Crystal  Symmetry  Functional  Result
Ti₄GaSiN₂  P6̄m2  DFT (r2SCAN)  field gradient Vzz (Ga) -14.4 ×10²¹ V/m²; field gradient's asymmetry (Ga) 0.00; quadrupole coupling size (Ga) 59.7 MHz; highest NQR line (Ga) 29.9 MHz; field gradient Vzz (Si) -7.79 ×10²¹ V/m²; field gradient's asymmetry (Si) 0.00
Rb₃Ag₂HP₄O₁₄  P1̄  DFT (r2SCAN)  field gradient Vzz (Ag) -5.58 ×10²¹ V/m²; field gradient's asymmetry (Ag) 0.61; field gradient Vzz (H) 0.48 ×10²¹ V/m²; field gradient's asymmetry (H) 0.36; quadrupole coupling size (H) 0.033 MHz; highest NQR line (H) 0.028 MHz